Simulation summary

Mg2YLu2In [P3m1] by r2SCAN+D3(BJ)-ATM → atomic volume 25.3 Å³/atom
B4N3P [Cm] by PET-MAD-S 1.6 (machine-learned potential) → B0 274 GPa
Co4HfNbSi4 [Cmmm] by rSCAN → density of states within about 0.2 eV of the Fermi energy 0.428 states/eV per atom
YHfP2 [R-3m] by r2SCAN+SOC → formation energy -1.65 eV/atom
BaZrAs2O8 [P-3] by r2SCAN meta-GGA → atomic volume 15.7 Å³/atom
CaAg2GeS4 [I222], +1.5% uniaxial strain along [100] by HSE06 hybrid DFT → calculated energy gap 1.22 eV
TiSiC2 [R3m], at 12 GPa by DFT (PBEsol) → a 3.109 Å, c-axis lattice parameter 15.70 Å, density ρ 3.789 g/cc, mean nearest-neighbour (NN) spacing 1.892 Å, shortest Si–X distance (X in the first shell) 1.866 Å, first-shell Si bond distance (max.) 1.881 Å
Zr2SSe2Te [P3m1] by rVV10 → softest optical mode frequency at q = 0 (negative if unstable) 25.07 cm⁻¹